Compound & Case & Theory & Remark & Result \\
\hline
an isolated pair of neutral Sc and Zr atoms & lowest electronic state found, head-on collision, by centre-of-mass energy & scalar-relativistic Hartree-Fock & not checked against measurements & distance of closest approach (at 3 eV) 2.023 Å; distance of closest approach (at 10 eV) 1.645 Å; distance of closest approach (at 30 eV) 1.361 Å; distance of closest approach (at 100 eV) 1.063 Å; distance of closest approach (at 300 eV) 0.815 Å; distance of closest approach (at 1000 eV) 0.570 Å \\
isolated system of one neutral yttrium atom and one neutral technetium atom & lowest state found, impact parameter b = 0, vs. E_cm & scalar-relativistic ωB97M-V & not checked against measurements & distance of closest approach (at 1000 eV) 0.661 Å; distance of closest approach (at 3000 eV) 0.4701 Å \\
isolated system of one neutral tin atom and one neutral antimony atom & lowest state found, impact parameter b = 0, vs. E_cm & scalar-relativistic LDA & not checked against measurements & distance of closest approach (at 1000 eV) 0.730 Å; distance of closest approach (at 3000 eV) 0.528 Å \\
an isolated pair of neutral H and Mg atoms & lowest electronic state found, head-on collision, by centre-of-mass energy & scalar-relativistic LDA & not checked against measurements & distance of closest approach (at 1000 eV) 0.0998 Å \\
isolated system of one neutral cadmium atom and one neutral tungsten atom & lowest state found, impact parameter b = 0, vs. E_cm & scalar-relativistic Hartree-Fock & not checked against measurements; lacks spin-orbit coupling, which matters here & distance of closest approach (at 1 eV) 2.459 Å; distance of closest approach (at 3 eV) 2.189 Å; distance of closest approach (at 10 eV) 1.862 Å; distance of closest approach (at 30 eV) 1.555 Å; distance of closest approach (at 100 eV) 1.231 Å \\
isolated system of one neutral phosphorus atom and one neutral bromine atom & lowest state found, impact parameter b = 0, vs. E_cm & scalar-relativistic LDA & not checked against measurements & distance of closest approach (at 1 eV) 1.651 Å; distance of closest approach (at 3 eV) 1.590 Å; distance of closest approach (at 10 eV) 1.455 Å; distance of closest approach (at 30 eV) 1.263 Å; distance of closest approach (at 100 eV) 0.993 Å; distance of closest approach (at 300 eV) 0.732 Å \\
isolated system of one neutral cesium atom and one neutral lead atom & lowest state found, impact parameter b = 0, vs. E_cm & scalar-relativistic ωB97M-V & not checked against measurements; lacks spin-orbit coupling, which matters here & distance of closest approach (at 1 eV) 2.542 Å; distance of closest approach (at 3 eV) 2.317 Å; distance of closest approach (at 10 eV) 2.004 Å; distance of closest approach (at 30 eV) 1.687 Å; distance of closest approach (at 100 eV) 1.344 Å \\
isolated system of one neutral vanadium atom and one neutral bromine atom & lowest state found, impact parameter b = 0, vs. E_cm & scalar-relativistic CCSD(T) & not checked against measurements & distance of closest approach (at 30 eV) 1.309 Å; distance of closest approach (at 100 eV) 1.036 Å; distance of closest approach (at 300 eV) 0.796 Å; distance of closest approach (at 1000 eV) 0.550 Å \\